Computed values

Crystal  Symmetry  Case  Theory  Remark  Result
cubic strontium titanate  -  Zn interstitial defect, using elemental reference phases for the atomic chemical potentials  DFT-HSE06  a lower state may be missing; not checked against measurements  formation energy (EF = Eg/2) 1.86 eV; q minimizing the formation energy E_f(q) at EF = Eg/2 above the VBM 2 e; formation energy (charge +2, Fermi level at VBM) -1.47 eV
the reaction SiH2I2* → SiH2I* + I* on Si-terminated tetragonal MoSi2(112) precovered with 12.1 O per nm²  -  1.24 nm² cell  optB88-vdW//rev-vdW-DF2  the same calculation in rev-vdW-DF2 missed its lab check on clean surfaces' barriers; the layer has a lower arrangement that the search missed; the barrier may be too high, as the path starts above the reactants' lowest state; the surface itself rearranges; the layer rearranges into a higher form than its reference, and a lower one may exist; may include a further rebuilding of the surface; it binds differently on the clean surface  transition-state energy relative to that on the clean surface, both referenced to the gas phase 3.62 eV
low-density a-InGaZnO₄ (ρ = 4.75 g/cm³)  -  In atom (with a share of the trapped electrons; neighbours O at 2.12, 2.15, 2.18 and 2.32 Å; nearest metal Ga at 2.81 Å; 1.89 Å from the defect) at an O vacancy (charge 0; the missing O was bonded to 1 In and 2 Ga; nearest metals Ga at 1.5 Å, In at 1.9 Å, Ga at 2.7 Å, Zn at 3.2 Å and Zn at 3.3 Å)  r²SCAN ΔSCF  not checked against measurements; a learned potential made the glass  In 3d core-level binding energy shift relative to the In average in the defect-free film -0.25 eV
freestanding (001)-oriented rutile TiO₂ (P42/mnm) film 9 cation layers thick  -  bare surfaces  one-shot HSE06 on r²SCAN+rVV10 orbitals and geometries  not checked against measurements  surface formation energy (mean of both faces) 1.5 J m⁻²
SiCl₃CH₃/Cu(111)  -  -  rev-vdW-DF2  -  adsorption-induced change in zero-point energy 0.01 eV; q_ads (Bader) -0.04 e; ΔΦ (after minus before adsorption) at one adsorbate per 0.9 nm² -0.30 eV; highest harmonic wavenumber of the adsorbate 3038 1/cm
gas-phase ion-pair formation e⁻ + FeCpCl(CO)2 → FeCp(CO)2⁺ + Cl⁻ + e⁻  -  -  ωB97M-V//ωB97X-D3(BJ)  not checked against measurements  thermochemical reaction threshold ΔE(0 K) 6.31 eV
gaseous pentakis(dimethylamido)tantalum (Ta(NMe2)5)  -  Ta atom (bonded to 5 N), free molecule  HSE06 ΔSCF on r²SCAN+rVV10 geometries  its lab check passed, but lacked some of these elements; less sure for a transition metal in a compound  Ta 4f7/2 XPS peak shift in binding energy, referenced to Ta with 5 bonded Cl neighbours in TaCl₅ vapour -4.51 eV
amorphous In-Ga-Zn oxide (In:Ga:Zn = 5:1:3)  -  O atom (bonded to 2 In and 2 Zn; 2.91 Å from the defect) at an O vacancy holding one H (charge +1; as H on metal; the missing O was bonded to 3 In and 1 Zn; nearest metals In at 2.0 Å, In at 2.4 Å, In at 2.5 Å, Zn at 2.9 Å and In at 3.4 Å)  LAK on r²SCAN geometries  such values missed their lab check; a learned potential made the glass; the structure isn't a minimum in HSE06  ¹⁷O NMR quadrupolar coupling parameter C_Q 2.49 MHz
OH-terminated amorphous Al₂O₃ (7.2 groups/nm²) bearing O-Ru(PhEt)(Et-chd·H)* formed from Ru(PhEt)(Et-chd) and O-H*  -  reaction Ru(PhEt)(Et-chd·H)* + H2 → RuH(PhEt)* + Et-chd·H2, 1.11 nm² periodic slab, gas held at 10 Pa  transition-state theory on HSE06-D3(BJ)//r²SCAN+rVV10  not checked against measurements; a higher saddle may lie on the way; a lower path may exist; its electronic state is in doubt; one patch of a glass that a learned potential made; the slab has a lower form; with estimated vibrations  base-10 logarithm of the unimolecular rate constant from the adsorbed state in s⁻¹ at 250 °C -2.9
wurtzite GaN with B on 4.17% of the cation sites  -  (0001) film at 0% biaxial strain, one quasi-random Ga46B2N48 cell  r²SCAN+rVV10  not checked against measurements  cell length a 3.151 angstrom; c lattice parameter 5.134 angstrom
gaseous CF3OCF=CF2  -  name: perfluoro(methyl vinyl ether)  binary-encounter-Bethe (BEB) theory on Hartree-Fock orbitals with an ωB97M-V threshold  -  total electron ionization (EI) cross-section maximum 10.7 Å²
uncovered (0001) face of ruthenium  -  band of the wag of CH2 bonded to C and S (mixed with the rock of CH3 bonded to C; one mode per cell) at the reacting site after the step EtSH → SEt* + H* (EtSH dissociates at a bond to H), supercell cross-section 1.0 nm²  r²SCAN+rVV10  such values missed their lab check in r2SCAN+rVV10; the product may have lower forms  ω_harm 1238 1/cm; ω_harm (D in place of H) 989 1/cm
reaction Mo(CH2CHCH2)Cp(CO)2* → MoCp(CO)2* + CH2CHCH2* on Mo(110) precovered with 11.4 H per nm²  -  cell cross-section 1.75 nm^2  harmonic transition-state theory on r²SCAN+rVV10//rev-vdW-DF2  the same calculation in rev-vdW-DF2 missed its lab check on clean surfaces' barriers; the path may rise further; only an estimate, as no saddle converged; may be too fast, as any rise to the separated fragments isn't counted  log10 γ (reaction probability per gas-phase collision with the surface, no blocking by the layer, 300 °C) 0.0
ZrN  Fm-3m  free-standing 1.15 nm thick (100) film, 5 atomic layers  RPBE on rescaled r²SCAN geometries  this method missed its lab check on elements' work functions  Φ 2.17 eV
process e⁻ + CoCl(NH₂) → CoCl + NH₂⁻ (dissociative attachment, gas phase)  -  -  r²SCAN-D4//ωB97X-D3(BJ)  not checked against measurements; an electronic state is unsure  thermochemical reaction threshold ΔE(0 K) 2.87 eV
gas-phase reaction e + W(CO)₅(OH₂) → CO⁺ + W(CO)₄(OH₂) + 2e  -  -  ωB97M-V//ωB97X-D3(BJ)  not checked against measurements  thermochemical reaction threshold ΔE(0 K) 15.78 eV
α-cristobalite SiO2(101) with 4.9 single silanols per nm²  -  band of the O-H stretch of OH bonded to Si (2 modes per cell) at the reacting site before the step O-H* + SiH2I2 → O-SiH2I* + HI, 1.6 nm² cell  rev-vdW-DF2  such values missed their lab check in r2SCAN+rVV10  intensity-weighted average harmonic wavenumber 3622 1/cm
gaseous Ba(diglyme)(C2H12B2N)2 (C2H12B2N has SMILES [BH3-][N+]([BH3-])(C)C)  -  from the crystal with space group Pnma, 4 formula units per primitive cell, hypothetical packing copied from the Ca analogue  rev-vdW-DF2  -  total dipole moment 6.90 D; average barium–oxygen bond length 2.817 angstrom; average barium–boron bond length 3.130 angstrom
Cu₂O(100) with 5.6×10¹⁴ cm⁻² bridging OH (copper native oxide model)  -  WF6 adsorbed, 1.43 nm² periodic slab, gas held at 10 Pa  transition-state theory on rev-vdW-DF2//r²SCAN+rVV10  not checked against measurements  base-10 logarithm of the equilibrium fractional coverage of the intact adsorbate at 250 °C, without reactions -9.6
trigonal ditungsten carbide  No. 162  vacancy-mediated migration of Ag, substituting for W, as a complex with a vacant W site  DFT-r2SCAN  -  net Bader charge of the Ag atom in the transition state -0.08 e; magnetic moment of Ag at the transition state 0.0 Bohr magnetons; transition-state relaxation volume -1.2 Å^3; minimum Ag-C distance at the transition state 2.26 angstrom; minimum Ag-W distance at the transition state 2.69 angstrom
cubic titanium nitride  No. 225  free-standing (111) nanofilm (thickness 1.83 nm), 15-layer slab, Ti-terminated on both sides  PBEsol on rescaled r²SCAN geometries  not checked against measurements  formation energy per atom relative to the bulk compound at 0 K (chemical potential of excess atoms taken from titanium metal) 0.116 eV atom⁻¹; 0 K surface excess energy per nominal area with a metallic Ti reservoir for off-stoichiometric atoms 1.81 J m⁻²
CHBrI⁺ formation from gas-phase CH₂BrI (e⁻ + CH₂BrI → CHBrI⁺ + H + 2e⁻)  -  -  B2GP-PLYP-D3(BJ)//ωB97X-D3(BJ)  this method's mean absolute error is over its lab check's limit  thermochemical reaction threshold ΔE(0 K) 11.87 eV
diamond cubic Si  Fd-3m  Sb on Si's site next to interstitial H, net spin 0 μB at charge +2 and 1 μB at charge +1  DFT-r2SCAN  one charge is never the lowest (negative U); the pair isn't bound at some charges; such energies were too low in their lab check  vertical PL energy, conduction band electron captured by the defect at q = +2 0.39 eV; vertical photoionization energy for electron emission from charge state +1 0.48 eV; vertical transition energy for radiative hole capture, initial charge state +1 0.29 eV; vertical photoionization energy for hole emission from charge state +2 0.39 eV
amorphous 2:1:1 indium-gallium-zinc oxide  -  Ga atom (bonded to 5 O; 2.48 Å from the defect) at an O vacancy (charge 0; the missing O was bonded to 2 Ga and 1 Zn; nearest metals Zn at 1.5 Å, Ga at 1.6 Å, Ga at 2.3 Å, Ga at 2.5 Å and Ga at 3.4 Å)  LAK on r²SCAN geometries  such values missed their lab check; a learned potential made the glass  nuclear quadrupole coupling constant C_Q of ⁷¹Ga -10.2 MHz
amorphous 2:3:1 indium-gallium-zinc oxide  -  Ga atom (with a share of the trapped electrons; neighbours O at 1.88, 1.98 and 2.01 Å; nearest metal In at 2.75 Å; 2.5 Å from the defect) at interstitial H (charge -1; as a hydroxyl; nearest metals Ga at 2.5 Å, Ga at 2.7 Å, In at 2.8 Å, In at 3.0 Å and Ga at 3.2 Å)  DFT-r2SCAN  a learned potential made the glass; it may ionize in a larger cell; metals trap two of the electrons, and in HSE06 such forms are almost never as stable as charge +1  s-electron gain inside the atomic sphere vs. the same atom with no defect 0.17
a 5-layer stack of WS2 in AbA BcB AbA BcB CbC stacking  -  sites lettered from the bottom, anions in capitals  optB86b-vdW  not checked against measurements  vdW gap d_vdW between layers 1 and 2 from the bottom (atomic plane to atomic plane) 3.067 angstrom; vdW gap d_vdW between layers 2 and 3 from the bottom (atomic plane to atomic plane) 3.066 angstrom; vdW gap d_vdW between layers 3 and 4 from the bottom (atomic plane to atomic plane) 3.067 angstrom; vdW gap d_vdW between layers 4 and 5 from the bottom (atomic plane to atomic plane) 3.075 angstrom
a single Ir adatom on Al(111)  -  -  r²SCAN+rVV10  -  shortest adatom–Al bond length at the saddle point of the hop with the lowest activation energy 2.31 angstrom; vertical distance above the clean surface's outermost atom at the saddle of the minimum-barrier hop 1.57 angstrom; magnitude of the adatom's Hirshfeld spin moment at the transition state of the lowest-barrier hop 0.00 Bohr magnetons
a-In-Zn-O (cation ratio In:Zn = 1:3)  -  O atom (bonded to 1 In and 3 Zn; 3.03 Å from the defect) at an O vacancy (charge 0; the missing O was bonded to 2 In and 2 Zn; nearest metals Zn at 1.6 Å, Zn at 1.8 Å, In at 1.9 Å, In at 2.8 Å and Zn at 2.9 Å)  DFT-r2SCAN  such values missed their lab check; a learned potential made the glass  ¹⁷O NMR quadrupolar coupling parameter C_Q -2.71 MHz; EFG tensor asymmetry 0.69
Tl substituting for Au at the Σ7 (321)[-111] symmetric tilt grain boundary in fcc Au  -  one Tl atom per 0.32 nm² of GB area, tension normal to the GB at 0 K, lateral lattice parameters fixed, 44-site bicrystal, minimum width 5.1 Å, GB spacing 12 Å, strain relative to the length of the clean bicrystal  DFT-r2SCAN  not fully relaxed  r_void (largest void, to the closest nucleus) at 15% applied strain 2.9 angstrom; largest lateral slip between neighbouring atoms (at 15% strain) 3.2 Å
gaseous ScH(OMe)2  -  name: hydridodimethoxoscandium  binary-encounter-Bethe (BEB) theory on Hartree-Fock orbitals with an ωB97M-V threshold  not checked against measurements; Hartree-Fock's electronic state may differ from DFT's  Maxwellian-averaged ionization rate coefficient at an electron temperature of 2 eV 3.3e-16 m³/s; Maxwellian-averaged ionization rate coefficient at an electron temperature of 3 eV 2.6e-15 m³/s; Maxwellian-averaged ionization rate coefficient at an electron temperature of 5 eV 1.6e-14 m³/s; Maxwellian-averaged ionization rate coefficient at an electron temperature of 10 eV 8.4e-14 m³/s
amorphous 3:1:2 indium-gallium-zinc oxide  -  O atom (bonded to 2 In and 1 Ga; 3.54 Å from the defect) at interstitial H (charge -1; as a hydroxyl; nearest metals Zn at 2.3 Å, Ga at 2.4 Å, Zn at 2.7 Å, In at 2.8 Å and Ga at 2.8 Å)  LAK on r²SCAN geometries  such values missed their lab check; a learned potential made the glass; it may ionize in a larger cell; metals trap two of the electrons, and in HSE06 such forms are almost never as stable as charge +1; includes a lasting rearrangement of the glass  ¹⁷O NMR quadrupolar coupling parameter C_Q -2.39 MHz
3C-silicon carbide  -  Ba atom occupying a Si lattice site, defect density 1e20 cm-3, +2 charge state, 4 unpaired spins, electron-phonon scattering not included  PBEsol (partly with r²SCAN force constants) + T-matrix and Boltzmann transport  the same calculation in r2SCAN missed its lab check on dopants that give free carriers; the defect's scattering is probably a little low; leaves out scattering by the defect's spin or reorientation  average inverse phonon lifetime due to defects at 2 THz 8.8 ns⁻¹; average inverse phonon lifetime due to defects at 3 THz 970 ns⁻¹; average inverse phonon lifetime due to defects at 4 THz 59 ns⁻¹; average inverse phonon lifetime due to defects at 6 THz 56 ns⁻¹; average inverse phonon lifetime due to defects at 8 THz 140 ns⁻¹; average inverse phonon lifetime due to defects at 12 THz 120 ns⁻¹